Simulation summary

At the PBE0-D3(BJ) level, gaseous MoCl5(SH) shows a smallest Mo-Cl interatomic distance, central atom to ligand of 2.280 Å, a maximum Mo-Cl distance between the central atom and its ligands of 2.303 Å, a d(Mo-S), centre to ligand of 2.350 Å, an intrinsic atomic orbital charge on the central Mo of 1.19 e and a net atomic charge of the central molybdenum atom by Bader partitioning of 2.19 e.

According to ωB97X-D3(BJ), gaseous MoCl5(NHMe)⁻ (doublet, anion of: pentachloro(methylamido)molybdenum) has a shortest distance from the central molybdenum atom to a ligand chlorine atom of 2.330 Å, a longest Mo(center)–Cl(ligand) distance of 2.390 Å, a r(Mo-N) of 1.905 Å, a smallest angle subtended at molybdenum by two bonded chlorine atoms of 85 °, a max. bond angle Cl-Mo-Cl of 175 ° and a smallest chlorine–molybdenum–nitrogen angle of 85 °.

According to ωB97X-D3(BJ), gaseous MoCl2(CO)3 (name: tricarbonyldichloromolybdenum) (remark: a ground state's spin is unsure) has a shortest distance from the central molybdenum atom to a ligand chlorine atom of 2.288 Å, a longest Mo(center)–Cl(ligand) distance of 2.329 Å, a shortest distance from the central molybdenum atom to a ligand carbon atom of 1.983 Å, a longest Mo(center)–C(ligand) distance of 2.015 Å, a smallest angle subtended at molybdenum by two bonded carbon atoms of 77 ° and a max. bond angle C-Mo-C of 101 °.

At the ωB97X-D3(BJ) level, gaseous MoCl3(OtBu)⁻ (quartet, anion of: (tert-butoxo)trichloromolybdenum) shows a shortest distance from the central molybdenum atom to a ligand chlorine atom of 2.328 Å, a longest Mo(center)–Cl(ligand) distance of 2.404 Å, a r(Mo-O) of 1.898 Å, a smallest angle subtended at molybdenum by two bonded chlorine atoms of 96 °, a max. bond angle Cl-Mo-Cl of 145 ° and a smallest chlorine–molybdenum–oxygen angle of 94 °.

At the ωB97X-D3(BJ) level, gaseous MoCl2(OH)⁻ (quintet, anion of: dichloro(hydroxo)molybdenum) shows a shortest distance from the central molybdenum atom to a ligand chlorine atom of 2.410 Å, a longest Mo(center)–Cl(ligand) distance of 2.427 Å, a r(Mo-O) of 1.974 Å, a Cl–Mo–Cl angle of 150 °, a smallest chlorine–molybdenum–oxygen angle of 90 ° and a largest chlorine–molybdenum–oxygen bond angle of 120 °.

According to ωB97X-D3(BJ), gaseous MoCl4I (name: tetrachloroiodomolybdenum) has a shortest distance from the central molybdenum atom to a ligand chlorine atom of 2.214 Å, a longest Mo(center)–Cl(ligand) distance of 2.285 Å, a r(Mo-I) of 2.541 Å, a smallest angle subtended at molybdenum by two bonded chlorine atoms of 90 °, a max. bond angle Cl-Mo-Cl of 178 ° and a smallest chlorine–molybdenum–iodine angle of 89 °.